Formula	Symmetry	Theory	Bulk modulus B_0 [GPa]
Sr2NiWO6	I4/m	r²SCAN	156
CeAgCd	P63/mmc	r²SCAN	52
Cu4Si	I4/m	GGA-PBEsol	169
Ba2CrMoO6	I4/mmm	r²SCAN+U	169